Computed values

[r2SCAN meta-GGA] Co2RhTe6 (C2/m): magnetic moment = 0.00 μB/atom
[r2SCAN meta-GGA] Pt5Rh3 (P4/mmm): magnetic moment = 0.24 μB/atom
[r2SCAN meta-GGA] CoMo5V6 (Immm): magnetic moment = 0.04 μB/atom
[r2SCAN meta-GGA] GaSi2Y6 (Immm): magnetic moment = 0.00 μB/atom
[r2SCAN+U] columbite nickel niobate: magnetic moment = 0.22 μB/atom
[r2SCAN meta-GGA] Sc5Au2In4 (Pbam): magnetic moment = 0.00 μB/atom
[r2SCAN+U] NiO6PdY2 (P2_1/c): magnetic moment = 0.00 μB/atom
[r2SCAN+rVV10] Br12Sb2Tl5 (C2/m): magnetic moment = 0.00 μB/atom
[r2SCAN meta-GGA] Ba4In2N (I41/amd): magnetic moment = 0.11 μB/atom
[r2SCAN meta-GGA] BLa3O9Tc (P6_3): magnetic moment = 0.00 μB/atom
[r2SCAN meta-GGA] CdO4Ru (P2/c): magnetic moment = 0.00 μB/atom
[r2SCAN meta-GGA] AuTi2V (P4_2/mmc): magnetic moment = 0.00 μB/atom
[r2SCAN meta-GGA] CaCo3 (R-3m): magnetic moment = 1.17 μB/atom
[r2SCAN meta-GGA] MnIr3 (Cmmm): magnetic moment = 0.00 μB/atom
[r2SCAN+U+rVV10] KAg2MoBr8 (P-1): magnetic moment = 0.21 μB/atom
[r2SCAN+U] FeO6Sr2Zr (Fm-3m): magnetic moment = 0.00 μB/atom